Within a collision-limit estimate on ωB97M(2)//PBE0-D3(BJ), the gas-phase reaction Zr(NiPr2)(OMe)3 → Zr(OMe)3 + NiPr2 (remark: not checked against measurements) is found to have a log10 of an upper bound on the high-pressure rate constant in s⁻¹ (200 °C) of -19.3, a log10 of an upper bound on the high-pressure rate constant in s⁻¹ (300 °C) of -12.3 and a log10 of an upper bound on the high-pressure rate constant in s⁻¹ (400 °C) of -7.5.